DFT results

Crystal; Space group; Method; Volume [Å³ per atom]
C3N6Sc2; R-3c, no. 167; DFT-HSE06; 13.6
CsRbPdC2; P3m1; DFT-PBEsol; 27.1